According to r2SCAN with HSE06 band edges, interstitial chromium in monoclinic ordered Ga$_{0.125}$Al$_{0.875}$N (space group #8) (an ordered alloy) (remark: a lower state may be missing; less sure for a partly filled d or f shell; a charge may not be stable; the host's gap may be too narrow) has a transition level above valence band (0/-2) of 5.09 eV and a transition level below conduction band (0/-2) of 0.14 eV.
According to r2SCAN molecular dynamics, one impact of a neutral 75 eV Ar atom on Si(100)-(2×1), with one Br on each dimer atom (incident along the normal, aimed at a point 0.1 Å from the highest Si atom, on a line that passes 0.77 Å from Br 2.1 Å above the top and 0.10 Å from Si at the top, slab at 0 K, at the moment of the greatest force on the projectile) (remark: the total energy wasn't well conserved; one trajectory, not a mean) has a kinetic energy of the projectile of 29.42 eV.
At the DD-PBE0 on HSE06 geometries level, a tantalum atom occupying a gallium lattice site in GaAs (charge 0, spin 1, about Td symmetry, nucleus: Ta with 4 As at 2.52 Å, part of the defect and with the most spin) shows a net spin on the atom (in its Voronoi cell) of 1.413 electrons.
At the r2SCAN with a full core hole level, an O atom (neighbours Ga at 1.83 Å (which has 4 O), Zn at 2.05 Å (4 O), In at 2.10 Å (6 O), Ga at 2.25 Å (5 O)) in amorphous In-Ga-Zn oxide (In:Ga:Zn = 2:1:1) (defect-free, quenched sample 6, 1 eV broadening, energy scale calibrated to ZnO's measured peak) (remark: such values missed their lab check; a learned potential made the glass) shows an onset of the O K-edge absorption (where the cross-section reaches 0.25 Mb) of 532.32 eV, a centroid of the O K-edge absorption (over 528 to 548 eV) of 538.53 eV, a peak energy of the O K-edge absorption (1st of 2 peaks) of 534.9 eV and a peak energy of the O K-edge absorption (2nd of 2 peaks) of 538.6 eV.
At the HSE06 level, extra O atom at an interstitial site near the amorphous ZrO$_{2}$/amorphous Al$_{2}$O$_{3}$ interface (1.5 Å into the amorphous Al2O3 from interface 1, bonded to 1 Al + 3 Zr at charge +2, bonded to 3 Al + 1 Zr at charge -2) (remark: one site in one model; a metastable level; the glass itself may hold the carrier; the defect moves or rebonds away from this site; its depth differs with its charge; this method missed its lab check; includes rebonding) shows a vertical level above valence band of amorphous ZrO2 (charge +1 to 0) of 2.87 eV, a relaxation energy after the vertical transition (charge +1 to 0) of 2.29 eV and a mass-weighted displacement ΔQ between the charge states (+1/0) of 16.5 amu^½ Å.
At the HSE06 level, Mg_Hf near the a-HfO$_{2}$/a-InGaZn$_{4}$O$_{7}$ interface (0.7 Å into the amorphous HfO2 from interface 1, at a site bonded to 5 O) (remark: one site in one model; a metastable level; not converged with the cell's size; this method missed its lab check; includes rebonding) shows a vertical level above valence band of amorphous InGaZn4O7 (charge -1 to -2) of 3.28 eV, a relaxation energy after the vertical transition (charge -1 to -2) of 1.76 eV and a mass-weighted displacement ΔQ between the charge states (-1/-2) of 16.8 amu^½ Å.
At the r2SCAN+rVV10 level, Ge-substituted perovskite SrHfO$_{3}$ (1 Ge on Hf sites per 8 formula units) (stress-free, space group R-3, pseudocubic axes a ≤ b ≤ c) (remark: not checked against measurements; functionals give different space groups) shows a lattice constant a of 4.043 Å, a lattice constant b of 4.043 Å, a lattice constant c of 4.043 Å, a volume per formula unit of 66.07 Å³, a mean bond angle at the anions that join octahedra of 161.7 degrees and a largest deviation of a cell angle from 90° of 0.1 degrees.
At the r2SCAN level, an In atom (neighbours O at 2.12, 2.12, 2.16, 2.17, 2.18 and 2.26 Å; nearest metal In at 3.10 Å) in In-Zn-O in the amorphous phase (In:Zn at. ratio 2:1) (defect-free, quenched sample 4) (remark: not checked against measurements; a learned potential made the glass) shows an initial-state In 1s binding-energy shift (relative to its element's mean in the defect-free film) of -0.36 eV.
At the rev-vdW-DF2 level, CH$_{3}$CCHCCH$_{2}$ adsorbed on Al/Cu-terminated θ-CuAl$_{2}$(101) shows a shortest bond from adsorbate C to surface Al of 2.00 Å, a shortest bond from adsorbate C to surface Cu of 2.22 Å and a longest C-C bond length within the adsorbate of 1.51 Å.
At the HSE06 level, a complex of interstitial hydrogen and a beryllium atom occupying a silicon lattice site in 4H-SiC (space group #186) (4H polytype, charge 0, spin 1/2, on the quasi-cubic site of Si, about C1 symmetry, nucleus: C with 3 Si at 1.86 to 1.87 Å and 1 Be at 1.93 Å, with the most spin) shows a principal ¹³C hyperfine value (smallest in size) of 0.48 MHz, a principal ¹³C hyperfine value (middle in size) of 0.59 MHz, a principal ¹³C hyperfine value (largest in size) of 87.9 MHz and a core-polarization part of the isotropic ¹³C hyperfine coupling of -33.4 MHz.
According to HSE06, a zinc atom occupying a gallium lattice site in luzonite-type Ga$_{0.75}$Al$_{0.25}$As (an ordered alloy, with the pure elements as reservoirs) (remark: not checked against measurements) has a formation energy with Fermi level in mid gap of 0.36 eV, a most stable charge with Fermi level in mid gap of -1 e and a formation energy with Fermi level at valence band top (charge -1) of 1.20 eV.
At the HSE06 level, a complex of a nitrogen atom occupying an oxygen lattice site and a calcium atom occupying a hafnium lattice site in monoclinic HfO$_{2}$ (charge +1, spin 1, on the O site with 3 Hf at a mean 2.08 Å, about C1 symmetry, nucleus: N with 1 O at 1.26 Å, 2 Hf at 2.30 to 2.93 Å and 1 Ca at 2.37 Å, part of the defect and with the most spin) shows a principal ¹⁴N hyperfine value (smallest in size) of -13.4 MHz, a principal ¹⁴N hyperfine value (middle in size) of 39.4 MHz, a principal ¹⁴N hyperfine value (largest in size) of 48.6 MHz and a core-polarization part of the isotropic ¹⁴N hyperfine coupling of -36.6 MHz.
At the transition-state theory with Eckart tunneling on PBE0-D3(BJ)//ωB97X-D3(BJ) level, the gas-phase abstraction Cu(P(CH3)3)Cp + OH → Cu(P(CH2)(CH3)2)Cp + H2O (remark: not checked against measurements; in ωB97M-V at 300 °C it's limited by collisions, so only an upper bound; overstated, as the saddle lies below the reactants) shows a log10 of the rate constant in cm³ molecule⁻¹ s⁻¹ (100 °C, high-pressure limit) of -9.3, a log10 of the rate constant in cm³ molecule⁻¹ s⁻¹ (200 °C, high-pressure limit) of -9.2, a log10 of the rate constant in cm³ molecule⁻¹ s⁻¹ (300 °C, high-pressure limit) of -9.2 and a log10 of the rate constant in cm³ molecule⁻¹ s⁻¹ (400 °C, high-pressure limit) of -9.1.
According to r2SCAN, an In atom (bonded to 5 O; to 6 O without the defect; 3.80 Å from the defect) at interstitial H (charge -1; as a hydroxyl; nearest metals In at 2.3 Å, In at 2.5 Å, Zn at 2.5 Å, Zn at 2.6 Å and Zn at 2.7 Å) in amorphous phase of In-Ga-Zn-O with 2:1:3 cation stoichiometry (remark: such values missed their lab check, which had only other elements; a learned potential made the glass; metals trap two of the electrons, and in HSE06 such forms are almost never as stable as charge +1) has a quadrupole coupling C_Q of ¹¹⁵In of 139 MHz and a field-gradient asymmetry η of 0.48.
At the HSE06 ΔSCF on r2SCAN geometries level, an O atom (neighbours Ga at 1.82 Å (which has 4 O), Ga at 1.86 Å (4 O), Ga at 2.03 Å (4 O); 2.49 Å from the defect) at an O vacancy holding two H (charge 0; as two H on metals; the missing O was bonded to 1 In, 2 Ga and 1 Zn; nearest metals Ga at 2.0 Å, Ga at 2.2 Å, In at 2.3 Å, Zn at 2.8 Å and Ga at 3.4 Å) in amorphous phase of In-Ga-Zn-O with 2:3:1 cation stoichiometry (remark: not checked against measurements; a learned potential made the glass) shows a core-level O 1s binding-energy shift (relative to its element's mean in the defect-free film) of 0.30 eV.
At the r2SCAN level, interstitially incorporated V in amorphous TaB$_{2}$ (relaxed from the largest voids, mean over sites) (remark: this method missed its lab check; a learned potential made the glass; single hops understate the barrier to diffusion) shows a barrier of the easiest single hop of 3.18 eV and a solution energy at the easiest hop's saddle (against bulk V) of 2.42 eV.
According to r2SCAN+rVV10, a C atom (in C4H11N2Sb; bonded to 3 H and N; C-N 1.47 Å; one of 2 alike) of the adsorbed product of the step O-Sb(NMe2)2* + H → O-Sb(NMe2)(NMeCH2)* + H2 (earlier: Sb(NMe2)3 binds at O-H and loses NMe2 as HNMe2) on (101) surface of α-cristobalite SiO$_{2}$ with a single-silanol density of 4.9 nm⁻² (coverage 0.61 per nm²) (remark: the product may have lower forms) has a shortest bond length C-H of 1.09 Å, a longest bond length C-H of 1.10 Å and a height above the adsorbate-free surface's top heavy atom of 1.7 Å.
At the r2SCAN level, Nb substituting for Mo in amorphous MoN (mean over sites) (remark: not checked against measurements; a learned potential made the glass; sites were chosen for an easy hop of the host's atom) shows a barrier to hop into a neighbouring Mo vacancy of 0.92 eV.
According to r2SCAN+rVV10, a parallel bilayer of Bi2Te3 with its upper layer shifted 7/12 of the cell's long diagonal from AbCaB BcAbC stacking (sites lettered from the bottom, anions in capitals, AbCaB CaBcA is at 1/3) (remark: not checked against measurements) has an energy relative to AbCaB CaBcA stacking of 35.40 meV per unit cell and an interlayer spacing between the facing atomic planes of 3.277 Å.
According to r2SCAN, a Ga atom (bonded to 4 O; 3.96 Å from the defect) at interstitial H (charge -1; as H on metal; nearest metals Ga at 1.5 Å, Zn at 2.0 Å, Ga at 3.0 Å, Ga at 3.3 Å and Ga at 3.3 Å) in Ga-Zn-O in the amorphous phase (Ga:Zn at. ratio 5:1) (remark: not checked against measurements; a learned potential made the glass; usually not the lowest form at this charge; includes a lasting rearrangement of the glass; without the cell's charged background, about 0.2 eV higher per unit of positive charge; with the core hole its sign may differ) has an initial-state Ga 1s binding-energy shift (relative to its element's mean in the defect-free film) of 0.02 eV and an initial-state Ga 1s binding-energy shift (relative to the same atom without the defect) of 0.15 eV.
At the r2SCAN+rVV10 level, the band of the rock of CH2 bonded to O and Ru (mixed with the twist of CH2 bonded to O and Ru; one mode per cell) at the reacting site after the step OMe* → H2C=O* + H* (earlier: OMe is adsorbed alone) on clean Ru(0001) surface (1.0 nm² cell) (remark: the product may have lower forms) shows a share of the named motion in the band of 64 %.
At the HSE06 level, a Si dangling bond (backed by two Si and one O) with Sb in place of the Si near the interface of La-doped HfO2/SiO2 on Si(001) (0.4 Å into the Si from interface 4, the lower (001) face of Si against SiO2) (remark: one site in one model; shallow levels aren't counted) shows a stable charge across the gap of Si of 0.00 e.
At the HSE06 level, a Si vacancy decorated with 2 H atoms near the interface of HfO$_{2}$ on Si(001) (3.1 Å into the Si from interface 1, the upper (001) face of Si against HfO2) (remark: one site in one model; the passivant doesn't stay bonded at the defect; its depth differs with its charge) shows a net spin moment (charge state +3) of 1 μB and a largest Hirshfeld spin of one atom, on Si (charge state +3) of 0.49 μB.
According to PBEsol, the 8-formula-unit CaTiO$_{3}$ perovskite supercell with 4 La substituted for Ca and 4 Sc for Ti (one quasi-random cell, stress-free) (remark: not checked against measurements; the perovskite cell's tilts and polarity may come from its cation order) has an energy relative to 0.5 perovskite CaTiO3 + 0.5 perovskite LaScO3 of 62.4 meV per formula unit.
At the r2SCAN level, a freestanding 0.49 nm thick membrane with (0001) surface orientation, made of trigonal Ta$_{2}$N (space group #164) (3 atomic layers, both faces Ta-terminated and cut 1.26 Å above the next N layer) (remark: not checked against measurements) shows an excess energy over the bulk crystal (0 K) of 1.082 eV/atom and an excess energy per nominal surface area (0 K) of 3.18 J/m².
At the HSE06 (relaxed in HSE06) + transition-state theory with r2SCAN prefactors level, an O vacancy in amorphous In-Ga oxide (In:Ga = 1:2) (180-atom sample no. 4) (remark: a learned potential made the glass; not checked against measurements; corrected for the glass's own relaxation) shows a log10 of the defect's diffusivity in cm²/s (at 100 °C, Fermi level at the conduction band minimum, with trapping at charge 0) of -20.0, a log10 of the defect's diffusivity in cm²/s (at 200 °C, Fermi level at the conduction band minimum, with trapping at charge 0) of -15.9, a log10 of the defect's diffusivity in cm²/s (at 300 °C, Fermi level at the conduction band minimum, with trapping at charge 0) of -13.2 and a log10 of the defect's diffusivity in cm²/s (at 400 °C, Fermi level at the conduction band minimum, with trapping at charge 0) of -11.4.
According to r2SCAN+rVV10, the reaction Mg-O + NH3 → Mg-NH2 + H-O of one molecule with one Mg-O bond in CaMgSi$_{2}$O$_{6}$ with an amorphous structure (at one 2.19 Å bond picked as typical, with the attacked Mg bonded to 6 O, and the leaving O to 1 Si, 2 Mg and 1 Ca at angles of 93°, 113° and 138° to the bond, at the transition state) (remark: a learned potential made the glass; other bonds change too) has an imaginary wavenumber with the rest of the glass held still of 515 cm-1, a distance from the attacked Mg to the leaving O of 2.98 Å, a distance from the attacked Mg to the molecule's N of 2.16 Å, a distance from the molecule's N to the transferred H of 1.37 Å and a distance from the leaving O to the transferred H of 1.15 Å.
According to BEEF-vdW on rev-vdW-DF2 geometries, an ordered monolayer of the alkyne C10H18 (C-H* + R-C≡CH → C-CH=CHR*, R = octyl) on H-saturated diamond(111) with a single H bonded to each surface C atom (3.65 molecules per nm², 1 per cell) (remark: not checked against measurements) has a reaction energy per molecule (from the uncoated surface and the gas, negative if favourable) of -1.43 eV.
At the HSE06//r2SCAN+rVV10 level, the reaction O(surface) + 2 HF(g) → 2 F(surface) + H2O(g) on initially bare hexagonal La2O3(0001), after replacing 3.3 O per nm² by 2 F each (1.20 nm² cell) (remark: not checked against measurements; a rebuilt layer, which a real surface needn't reach) shows a mean reaction energy (from zero up to this coverage) of -3.27 eV and a mean reaction energy (from 1.7 per nm² up to this coverage) of -4.05 eV.
At the rev-vdW-DF2//r2SCAN+rVV10 level, the reaction CH3* + H* → CH4(g) (recombinative desorption) at two neighbouring rebonded atoms at a step's foot (Si-CH3 and Ge-H) on otherwise H-covered Si(001)-(2×1) with SB steps (rebonded) (4.73 nm² cell) (remark: not checked against measurements; a state with two lone dangling bonds may have a lower, spin-polarized form) shows a reaction energy (to the separated products) of 1.69 eV, a reaction energy (to the adsorbed products, before desorption) of 1.56 eV and a desorption energy of the gaseous product of 0.13 eV.
At the r2SCAN level, interstitial H near the interface of Si3N4 on GaN(1-100) (3.4 Å into the amorphous Si3N4 from interface 2, bonded to 1 N at charge +1, bonded to 1 Si at charge -1, Fermi level at the VBM of GaN, against H2 molecules) (remark: one site in one model; not checked against measurements) shows a formation energy (charge -1) of 3.50 eV.
At the ωB97M-V/SMD//B3LYP-D4 level, cleavage of the Si–O bond in Si(CH$_{3}$)(OH)$_{2}$-OSiH$_{3}$, a molecular model of low-k organosilicate glass, by aqueous H$_{3}$PO$_{4}$ (6 further explicit waters, etchant at 1 mol/L, associative path) (remark: this method missed its lab check) shows a Gibbs energy of the reactant complex relative to the separated reactants (25 °C) of 13.6 kJ/mol, a Gibbs energy of the first transition state relative to the separated reactants (Si-O forms and 2 H transfers, 25 °C) of 69.5 kJ/mol, a Gibbs energy of the second transition state relative to the separated reactants (Si-O breaks, 25 °C) of 67.5 kJ/mol and a Gibbs energy of the product complex relative to the separated reactants (25 °C) of 29.4 kJ/mol.